Relaxed structures from a DFT study of randomly placed Nb atoms on Rh sites in Rh (Fm-3m); 5.8 per 100 lattice sites

They can include metastable forms, forms that only their symmetry keeps from distorting, and reference structures, such as a clean host or a free molecule. Many lattices were held, and may come from another functional. Learned potentials proposed many of the starting structures, and made any amorphous part.

A periodic cell (12 Nb and 196 Rh atoms), relaxed in PBEsol with the lattice free:
208
Lattice="3.8006 -9.4826 9.4961 3.789 -7.5869 -11.3914 13.2858 5.6907 0.0077" pbc="T T T"
Rh 5.647 -7.591 -9.514
Rh 7.581 -5.691 -9.505
Rh 11.4 -5.692 -9.469
Rh 13.275 -3.804 -9.48
Rh 17.071 -3.803 -9.482
Rh 9.448 -3.742 -9.469
Rh 15.189 -1.915 -9.478
Rh 5.687 -9.468 -7.575
Rh 9.471 -9.469 -7.642
Rh 3.783 -7.617 -7.568
Rh 7.559 -7.558 -7.606
Rh 11.409 -7.626 -7.601
Rh 5.669 -5.69 -7.637
Rh 9.511 -5.691 -7.612
Rh 13.303 -5.739 -7.567
Rh 17.078 -5.694 -7.597
Rh 11.391 -3.809 -7.594
Rh 15.157 -3.825 -7.625
Rh 13.279 -1.898 -7.593
Rh 15.183 -0.004 -7.567
Nb 7.519 -3.915 -7.522
Rh 5.678 -11.4 -5.711
Rh 9.484 -11.376 -5.677
Rh 7.591 -9.499 -5.717
Rh 11.392 -9.513 -5.687
Rh 5.685 -7.599 -5.696
Nb 9.484 -7.577 -5.688
Rh 13.282 -7.601 -5.689
Rh 17.103 -7.552 -5.706
Rh 3.799 -5.692 -5.69
Rh 7.563 -5.728 -5.676
Rh 11.396 -5.689 -5.701
Rh 15.184 -5.694 -5.679
Rh 1.922 -3.784 -5.668
Rh 5.647 -3.76 -5.675
Rh 9.495 -3.815 -5.691
Rh 13.313 -3.789 -5.689
Rh 17.077 -3.802 -5.698
Rh 7.596 -1.899 -5.705
Rh 11.431 -1.922 -5.671
Rh 15.173 -1.9 -5.695
Rh 13.287 0.009 -5.688
Rh 9.501 -13.302 -3.801
Rh 7.548 -11.379 -3.811
Rh 11.384 -11.379 -3.78
Rh 15.216 -11.398 -3.815
Nb 5.685 -9.499 -3.789
Rh 9.472 -9.49 -3.801
Rh 13.285 -9.464 -3.784
Rh 17.082 -9.47 -3.793
Rh 3.793 -7.589 -3.798
Rh 7.584 -7.596 -3.751
Rh 11.371 -7.553 -3.824
Rh 15.164 -7.602 -3.783
Rh 18.991 -7.591 -3.812
Rh 5.698 -5.694 -3.808
Rh 9.494 -5.683 -3.768
Rh 13.288 -5.687 -3.795
Rh 17.078 -5.698 -3.786
Rh 3.775 -3.785 -3.764
Rh 7.583 -3.79 -3.804
Rh 11.392 -3.818 -3.767
Rh 15.19 -3.797 -3.82
Rh 5.683 -1.866 -3.774
Rh 9.494 -1.901 -3.802
Rh 13.306 -1.904 -3.76
Rh 7.589 0.028 -3.776
Rh 11.384 -0.001 -3.81
Nb 15.174 0.008 -3.774
Rh 13.28 1.907 -3.789
Rh 9.474 -15.174 -1.897
Rh 7.579 -13.265 -1.918
Rh 11.386 -13.299 -1.896
Rh 15.192 -13.289 -1.894
Rh 5.697 -11.391 -1.892
Rh 9.437 -11.401 -1.878
Rh 13.295 -11.388 -1.899
Nb 17.114 -11.384 -1.88
Rh 7.592 -9.483 -1.892
Rh 11.385 -9.451 -1.915
Rh 15.172 -9.47 -1.909
Rh 18.983 -9.472 -1.888
Rh 5.667 -7.58 -1.87
Rh 9.49 -7.581 -1.9
Rh 17.089 -7.598 -1.893
Rh 13.289 -7.531 -1.871
Rh 3.783 -5.712 -1.89
Rh 7.576 -5.678 -1.897
Rh 11.404 -5.711 -1.893
Rh 15.195 -5.671 -1.894
Rh 1.894 -3.775 -1.899
Rh 5.684 -3.798 -1.896
Rh 9.49 -3.776 -1.88
Rh 13.284 -3.798 -1.886
Rh 17.073 -3.794 -1.875
Rh 3.797 -1.892 -1.892
Nb 7.598 -1.896 -1.894
Rh 11.388 -1.892 -1.903
Rh 15.179 -1.923 -1.877
Rh 5.684 0.024 -1.895
Rh 9.51 0.011 -1.898
Rh 13.26 0.001 -1.888
Rh 11.417 1.926 -1.895
Rh 13.283 3.798 -1.897
Nb 11.315 -11.321 -0.125
Rh 7.56 -15.196 0.006
Rh 9.474 -13.278 -0.005
Rh 7.592 -11.372 0.01
Rh 15.178 -11.369 -0.006
Rh 5.728 -9.481 -0.002
Rh 9.497 -9.456 0.028
Rh 13.283 -9.48 -0.012
Rh 17.107 -9.47 0.034
Rh 3.802 -7.605 0.009
Rh 7.563 -7.571 -0.027
Rh 11.392 -7.583 0.018
Nb 15.201 -7.564 0
Rh 18.986 -7.599 0.036
Rh 5.698 -5.671 0.032
Rh 9.488 -5.694 -0.001
Rh 13.283 -5.687 0.022
Rh 17.095 -5.684 0.012
Rh 3.77 -3.788 -0.022
Rh 7.593 -3.794 0.011
Rh 11.37 -3.799 -0.014
Rh 1.892 -1.881 0.016
Rh 5.705 -1.874 -0.003
Rh 9.509 -1.896 0.009
Rh 13.271 -1.907 0.008
Rh 3.788 -0.025 -0.015
Rh 7.597 0.036 -0.017
Rh 11.379 0 0.029
Nb 15.173 0.002 -0.001
Rh 5.67 1.855 0.027
Rh 9.495 1.908 -0.003
Rh 13.302 1.885 0.009
Rh 11.383 3.808 0.003
Rh 15.165 -3.813 0.051
Rh 7.59 -13.281 1.904
Rh 9.501 -11.382 1.91
Rh 5.714 -11.349 1.881
Rh 11.396 -9.499 1.911
Rh 15.204 -9.451 1.909
Rh 7.581 -9.45 1.904
Rh 5.689 -7.59 1.91
Rh 9.48 -7.579 1.895
Rh 13.281 -7.586 1.915
Rh 17.126 -7.539 1.939
Rh 3.799 -5.698 1.891
Rh 7.593 -5.724 1.921
Rh 11.383 -5.688 1.91
Rh 15.19 -5.691 1.922
Rh 1.906 -3.784 1.906
Rh 5.676 -3.81 1.868
Rh 9.498 -3.794 1.906
Rh 13.299 -3.799 1.897
Rh 17.083 -3.796 1.907
Rh 3.768 -1.886 1.917
Rh 7.603 -1.882 1.88
Rh 11.406 -1.902 1.929
Rh 15.178 -1.907 1.903
Rh 5.695 0.001 1.897
Rh 9.516 0.014 1.868
Rh 13.283 -0.003 1.911
Rh 11.391 1.893 1.894
Nb 13.41 -11.319 1.99
Nb 7.508 -3.793 3.709
Rh 7.567 -11.36 3.799
Rh 5.693 -9.478 3.791
Rh 9.499 -9.48 3.8
Rh 13.288 -9.461 3.822
Rh 3.771 -7.608 3.788
Rh 7.6 -7.58 3.812
Rh 11.386 -7.566 3.814
Rh 15.195 -7.573 3.805
Rh 5.692 -5.707 3.828
Rh 9.484 -5.668 3.806
Rh 13.291 -5.695 3.81
Rh 17.085 -5.685 3.813
Rh 3.802 -3.801 3.795
Rh 11.397 -3.793 3.793
Rh 15.178 -3.792 3.846
Rh 9.494 -1.921 3.803
Rh 13.279 -1.889 3.807
Rh 11.39 0.016 3.827
Rh 15.194 -0.02 3.767
Rh 5.701 -11.356 5.678
Rh 7.595 -9.47 5.694
Rh 5.674 -7.609 5.694
Rh 9.495 -7.578 5.697
Rh 13.325 -7.599 5.712
Rh 3.795 -5.698 5.689
Rh 7.591 -5.672 5.7
Rh 11.403 -5.71 5.7
Rh 15.171 -5.657 5.71
Rh 13.284 -3.787 5.702
Rh 17.103 -3.794 5.685
Rh 11.405 -1.888 5.706
Rh 15.179 -1.893 5.693
Nb 9.557 -3.806 5.774
Rh 5.685 -9.495 7.594
Rh 3.802 -7.582 7.595
Rh 7.569 -7.607 7.588
Rh 11.398 -7.584 7.603
Rh 9.491 -5.718 7.612
Rh 13.299 -5.7 7.603
Rh 15.189 -3.777 7.601
Rh 17.08 -3.79 9.497

A periodic cell (12 Nb and 196 Rh atoms), relaxed in PBEsol with the lattice free:
208
Lattice="3.8012 -7.5863 -11.3847 -11.3966 3.7977 -7.5903 7.5987 11.3858 -3.8003" pbc="T T T"
Rh 0.006 7.59 -22.751
Rh -1.869 3.82 -20.874
Rh 0.012 5.659 -20.839
Rh -5.689 -1.881 -18.992
Rh -3.745 -0.007 -18.961
Rh -1.889 1.921 -18.973
Nb -3.881 3.799 -19.047
Rh 0.015 3.806 -18.97
Rh -1.88 5.687 -18.955
Rh 1.913 5.705 -18.984
Rh 0.031 7.613 -18.981
Rh -5.685 -3.807 -17.064
Rh -7.585 -1.893 -17.075
Rh -3.753 -1.856 -17.068
Rh -5.714 -0.014 -17.071
Rh -1.858 0.022 -17.058
Rh -3.783 1.91 -17.074
Rh 0.022 1.893 -17.079
Rh 3.762 1.932 -17.086
Rh 1.901 3.819 -17.078
Rh 5.695 3.784 -17.085
Rh -3.803 5.678 -17.082
Rh 0.019 5.724 -17.077
Rh 3.804 5.692 -17.087
Rh -1.898 7.585 -17.078
Rh 1.945 7.612 -17.075
Nb 0.01 9.488 -17.092
Nb -1.817 3.801 -17.006
Rh -3.787 -3.794 -15.185
Nb 0 -3.787 -15.177
Rh -5.676 -1.897 -15.194
Rh -1.902 -1.89 -15.178
Rh 1.878 -1.91 -15.174
Rh -7.593 -0.012 -15.171
Rh -3.813 0.013 -15.172
Rh -0.01 -0.001 -15.19
Rh 3.777 0.008 -15.2
Rh -5.686 1.904 -15.177
Rh -1.888 1.889 -15.169
Rh 1.897 1.902 -15.174
Rh -3.776 3.803 -15.159
Rh 0.024 3.808 -15.164
Rh 3.788 3.841 -15.199
Rh 7.585 3.773 -15.189
Rh -5.686 5.703 -15.188
Rh -1.89 5.716 -15.173
Rh 1.877 5.727 -15.171
Rh 5.699 5.691 -15.185
Rh -3.784 7.605 -15.18
Rh 0.008 7.598 -15.172
Rh 3.779 7.594 -15.154
Rh -1.899 9.492 -15.181
Rh 1.908 9.497 -15.175
Nb 5.607 1.899 -15.102
Rh -0.011 -5.711 -13.278
Rh -1.917 -3.8 -13.28
Rh 1.892 -3.793 -13.261
Rh -3.802 -1.892 -13.276
Rh -0.023 -1.874 -13.268
Rh 3.749 -1.907 -13.279
Rh 5.685 -0.05 -13.298
Rh -5.66 -0.008 -13.275
Rh -1.897 -0.022 -13.25
Rh 1.86 0.021 -13.278
Rh -7.591 1.886 -13.278
Rh -3.756 1.911 -13.301
Rh 0.009 1.904 -13.273
Rh 3.758 1.918 -13.271
Rh 7.624 1.95 -13.271
Rh -5.714 3.804 -13.269
Rh -1.896 3.8 -13.289
Rh 1.917 3.805 -13.256
Rh 5.689 3.812 -13.276
Rh 9.507 3.812 -13.297
Rh -3.774 5.683 -13.283
Rh -0.004 5.686 -13.26
Rh 3.794 5.698 -13.282
Rh 7.542 5.703 -13.275
Rh -5.638 7.609 -13.312
Rh -1.894 7.621 -13.266
Rh 1.9 7.601 -13.28
Rh 5.691 7.594 -13.288
Rh -3.803 9.455 -13.27
Rh 0.009 9.498 -13.291
Rh 3.832 9.47 -13.262
Rh -1.913 11.366 -13.272
Rh 1.901 -5.678 -11.357
Rh -0.027 -3.817 -11.388
Rh 3.799 -3.811 -11.38
Rh -1.9 -1.903 -11.38
Rh 1.888 -1.9 -11.377
Rh -7.598 0.004 -11.385
Rh -3.794 -0.003 -11.38
Rh -0.001 0.023 -11.35
Nb 3.805 -0.001 -11.356
Rh -9.516 1.882 -11.396
Rh -5.681 1.897 -11.393
Rh -1.901 1.904 -11.385
Rh 1.867 1.909 -11.35
Rh 5.698 1.925 -11.401
Rh -7.568 3.818 -11.397
Rh -3.796 3.797 -11.391
Rh -0.03 3.82 -11.394
Rh 3.77 3.816 -11.375
Rh 7.626 3.81 -11.385
Rh -5.688 5.694 -11.391
Rh -1.901 5.701 -11.392
Rh 1.895 5.697 -11.386
Rh 5.7 5.706 -11.361
Rh 9.495 5.684 -11.4
Rh -3.797 7.588 -11.381
Rh 0.011 7.594 -11.399
Rh 3.793 7.591 -11.38
Rh 7.605 7.59 -11.405
Rh -5.664 9.478 -11.382
Rh -1.888 9.488 -11.392
Rh 1.895 9.49 -11.386
Rh -3.777 11.386 -11.401
Rh 0.006 11.388 -11.39
Rh -1.901 13.289 -11.388
Rh 5.694 -1.948 -11.324
Rh 1.882 -3.814 -9.493
Rh 0.006 -1.901 -9.495
Rh 3.795 -1.867 -9.471
Rh -5.7 0 -9.49
Rh -1.922 0.005 -9.51
Rh 1.89 0.005 -9.472
Rh 5.735 0.023 -9.483
Nb -7.583 1.901 -9.49
Rh -3.804 1.892 -9.486
Rh -0.009 1.908 -9.485
Rh 3.8 1.897 -9.498
Rh -9.497 3.803 -9.505
Rh -5.65 3.782 -9.471
Rh -1.907 3.797 -9.485
Rh 1.886 3.826 -9.502
Rh 5.69 3.808 -9.491
Rh -7.595 5.671 -9.479
Rh -3.78 5.713 -9.485
Rh -0.027 5.707 -9.515
Rh 3.801 5.668 -9.505
Rh 7.63 5.696 -9.505
Rh -5.69 7.568 -9.511
Rh -1.904 7.592 -9.499
Rh 1.901 7.585 -9.492
Rh 5.687 7.566 -9.501
Rh -7.553 9.461 -9.501
Rh -3.779 9.501 -9.471
Rh -0.016 9.455 -9.494
Rh 3.8 9.518 -9.515
Rh -1.871 11.385 -9.52
Rh 1.892 11.388 -9.495
Rh 0.005 13.29 -9.507
Rh -1.905 -1.901 -7.596
Rh 1.899 -1.903 -7.594
Rh -3.804 -0.019 -7.61
Rh -0.027 0.011 -7.58
Rh 3.794 0.001 -7.578
Rh -5.696 1.897 -7.59
Rh -1.902 1.901 -7.601
Rh 1.891 1.914 -7.595
Rh -7.612 3.802 -7.613
Rh -3.8 3.802 -7.592
Rh 0.012 3.8 -7.619
Rh 3.802 3.82 -7.576
Rh -5.694 5.697 -7.588
Rh -1.899 5.7 -7.599
Rh 1.888 5.684 -7.609
Rh 5.717 5.699 -7.605
Rh -3.778 7.601 -7.611
Rh -0.002 7.594 -7.597
Rh 3.796 7.577 -7.622
Rh 7.599 7.596 -7.6
Rh -1.915 9.492 -7.619
Rh 1.891 9.497 -7.61
Rh 5.711 9.483 -7.621
Rh -0.022 11.361 -7.606
Rh 3.795 11.395 -7.613
Rh -0.024 -1.912 -5.76
Nb 3.854 9.453 -5.77
Rh 1.899 -3.788 -5.697
Rh -1.894 0.001 -5.711
Nb 1.91 -0.003 -5.717
Rh -3.796 1.916 -5.727
Rh -0.026 1.89 -5.684
Rh 3.825 1.929 -5.736
Rh -5.707 3.802 -5.701
Rh -1.926 3.816 -5.727
Rh 1.877 3.795 -5.692
Rh -3.803 5.695 -5.702
Rh -0.023 5.689 -5.714
Nb 3.795 5.715 -5.7
Rh -1.883 7.567 -5.695
Rh 1.881 7.646 -5.725
Rh 5.731 7.585 -5.693
Rh 7.623 9.511 -5.702
Rh 5.68 11.387 -5.683
Rh -0.004 -0.035 -3.813
Rh -5.705 1.902 -3.823
Rh -1.917 1.878 -3.829
Rh 1.909 1.918 -3.791
Rh -0.013 3.778 -3.79
Rh 3.827 3.766 -3.837
Rh 1.865 5.718 -3.825
Rh 3.833 7.617 -3.785
Rh 5.714 9.492 -3.783
Nb -0.08 1.841 -1.899
Nb 1.98 3.882 -1.909

A periodic cell (12 Nb and 196 Rh atoms), relaxed in PBEsol with the lattice free:
208
Lattice="0.0052 7.5882 11.3924 0.0016 -11.3869 7.5979 15.1887 0.0017 0.0058" pbc="T T T"
Rh -0.001 -1.888 1.898
Rh 3.846 -1.893 1.898
Rh 7.602 -1.877 1.893
Nb 11.371 -1.895 1.897
Rh 1.901 0.007 1.9
Rh 5.697 -0.003 1.893
Rh 9.482 0.018 1.902
Rh 13.318 -0.006 1.902
Rh 13.288 -5.683 3.81
Rh 3.808 -3.776 3.776
Rh 7.603 -3.772 3.753
Rh 11.397 -3.778 3.828
Rh 15.173 -3.803 3.774
Rh 1.901 -1.891 3.784
Rh 5.705 -1.9 3.794
Rh 9.491 -1.89 3.806
Rh 13.292 -1.893 3.792
Rh 0.007 0.012 3.793
Rh 3.819 -0.019 3.802
Rh 7.592 -0.009 3.824
Rh 11.371 -0.015 3.812
Rh 1.922 1.884 3.803
Rh 5.703 1.904 3.798
Rh 9.495 1.881 3.818
Rh 13.268 1.892 3.802
Rh 1.905 -3.823 5.646
Rh 1.909 -7.598 5.689
Rh 5.687 -7.596 5.674
Rh 9.483 -7.596 5.689
Rh 13.311 -7.593 5.677
Rh 0 -5.696 5.688
Rh 3.829 -5.71 5.656
Rh 7.595 -5.675 5.68
Rh 11.35 -5.729 5.691
Rh 5.702 -3.79 5.691
Rh 9.484 -3.802 5.655
Rh 13.288 -3.798 5.698
Nb 0.009 -1.878 5.68
Rh 3.795 -1.899 5.692
Rh 7.567 -1.905 5.711
Rh 11.399 -1.903 5.704
Rh 1.914 -0.005 5.711
Rh 5.689 0.001 5.66
Rh 9.499 -0.026 5.726
Rh 13.276 0.006 5.666
Rh 0.004 1.854 5.693
Rh 3.817 1.911 5.704
Rh 7.596 1.894 5.691
Rh 11.374 1.944 5.729
Rh 5.682 3.78 5.719
Rh 13.301 3.789 5.749
Nb 7.515 -7.6 7.53
Rh 1.902 -9.49 7.595
Rh 5.692 -9.513 7.596
Rh 9.483 -9.479 7.596
Rh 13.292 -9.489 7.598
Nb 3.816 -7.581 7.599
Rh 11.376 -7.595 7.579
Rh 15.179 -7.615 7.592
Rh 1.897 -5.693 7.559
Rh 5.703 -5.673 7.599
Rh 9.483 -5.705 7.604
Rh 13.282 -5.694 7.577
Nb 3.788 -3.81 7.593
Rh 7.616 -3.787 7.601
Rh 11.402 -3.806 7.573
Rh 15.189 -3.765 7.585
Rh 1.917 -1.904 7.592
Rh 5.699 -1.907 7.596
Rh 9.491 -1.926 7.589
Rh 13.277 -1.896 7.598
Rh 3.815 -0.007 7.591
Rh 7.593 0.015 7.591
Rh 11.402 -0.007 7.587
Rh 15.174 0.007 7.615
Rh 1.91 1.894 7.601
Rh 5.703 1.889 7.597
Rh 9.479 1.911 7.586
Rh 13.287 1.893 7.614
Rh 0.01 3.775 7.587
Rh 3.824 3.788 7.624
Rh 7.594 3.792 7.595
Rh 11.363 3.805 7.609
Nb 15.184 -5.61 9.437
Nb 9.42 -0.002 9.43
Rh 3.812 -9.524 9.503
Rh 7.585 -9.453 9.5
Rh 11.39 -9.529 9.492
Rh 0.013 -9.443 9.487
Rh 1.89 -7.594 9.512
Rh 5.697 -7.592 9.521
Rh 13.302 -7.582 9.498
Rh 3.788 -5.693 9.522
Rh 7.601 -5.698 9.509
Rh 11.413 -5.668 9.494
Rh 1.911 -3.763 9.522
Rh 5.683 -3.823 9.506
Rh 9.497 -3.8 9.5
Rh 13.294 -3.796 9.505
Rh 3.865 -1.876 9.531
Rh 7.581 -1.924 9.503
Rh 11.356 -1.864 9.521
Rh 15.183 -1.906 9.503
Nb 1.908 0.002 9.504
Rh 5.708 0.001 9.505
Rh 13.293 -0.002 9.496
Rh 11.372 1.841 9.485
Rh 3.834 1.872 9.5
Rh 7.582 1.916 9.51
Rh 15.188 1.93 9.525
Rh 1.917 3.783 9.485
Rh 5.694 3.834 9.494
Rh 9.494 3.791 9.501
Rh 13.281 3.817 9.499
Nb 0.013 5.681 9.481
Rh 3.8 5.692 9.497
Rh 7.57 5.695 9.468
Rh 11.399 5.681 9.501
Nb 9.579 -7.593 9.576
Rh 3.78 -7.599 11.43
Rh 7.61 -7.586 11.421
Rh 11.419 -7.589 11.404
Rh 1.884 -5.694 11.404
Rh 5.7 -5.697 11.403
Rh 9.51 -5.669 11.408
Rh 13.309 -5.696 11.416
Rh 0.012 -3.817 11.427
Rh 3.817 -3.761 11.421
Rh 7.603 -3.801 11.437
Rh 11.377 -3.772 11.404
Rh 1.902 -1.9 11.407
Rh 5.713 -1.896 11.414
Rh 9.497 -1.89 11.405
Rh 13.296 -1.912 11.4
Rh 3.816 0.018 11.423
Rh 7.592 -0.007 11.403
Rh 15.188 -0.003 11.401
Rh 1.908 1.903 11.4
Rh 5.705 1.906 11.398
Rh 9.493 1.892 11.398
Rh 13.299 1.913 11.395
Rh 0.031 3.811 11.41
Rh 3.803 3.793 11.394
Rh 7.585 3.816 11.388
Rh 11.389 3.785 11.389
Rh 1.913 5.69 11.401
Rh 5.706 5.704 11.394
Rh 9.495 5.696 11.392
Rh 13.292 5.688 11.4
Rh 3.778 7.57 11.39
Rh 7.623 7.578 11.389
Rh 15.184 7.561 11.381
Nb 15.177 -7.673 11.486
Nb 11.464 0.007 11.487
Rh 1.922 -7.578 13.289
Rh 9.49 -7.568 13.276
Rh 3.845 -5.69 13.289
Rh 7.594 -5.699 13.303
Rh 11.373 -5.687 13.302
Rh 15.188 -5.687 13.324
Rh 1.904 -3.824 13.314
Rh 5.708 -3.79 13.291
Rh 9.496 -3.786 13.345
Rh 13.298 -3.795 13.297
Rh 0.006 -1.867 13.296
Rh 3.798 -1.905 13.297
Rh 7.602 -1.892 13.303
Rh 11.396 -1.92 13.313
Rh 1.903 -0.003 13.292
Rh 5.707 0.001 13.341
Rh 9.49 0.006 13.302
Rh 13.282 0.002 13.335
Rh 0.023 1.846 13.292
Rh 3.803 1.906 13.297
Rh 7.582 1.877 13.293
Rh 11.394 1.927 13.303
Rh 1.908 3.82 13.311
Rh 5.713 3.787 13.284
Rh 9.491 3.809 13.305
Rh 13.301 3.784 13.292
Rh 3.783 -0.025 15.144
Rh 1.911 -5.702 15.19
Rh 5.697 -5.69 15.188
Rh 9.494 -5.696 15.199
Rh 13.288 -5.691 15.198
Rh 0.005 -3.775 15.207
Rh 3.805 -3.818 15.176
Rh 7.59 -3.811 15.179
Rh 11.401 -3.819 15.223
Rh 1.911 -1.912 15.189
Rh 5.699 -1.91 15.193
Rh 9.495 -1.905 15.199
Rh 13.293 -1.909 15.199
Rh 0.016 -0.006 15.198
Rh 7.603 -0.002 15.195
Rh 11.405 0.005 15.174
Rh 1.912 1.894 15.186
Rh 5.704 1.904 15.186
Rh 9.492 1.901 15.184
Rh 1.923 -3.797 17.088
Rh 5.693 -3.796 17.092
Rh 9.497 -3.821 17.082
Rh 13.283 -3.79 17.097
Rh 0.01 -1.928 17.073
Rh 3.815 -1.889 17.082
Rh 7.6 -1.921 17.081
Rh 11.378 -1.862 17.071
Rh 11.415 -3.795 18.983
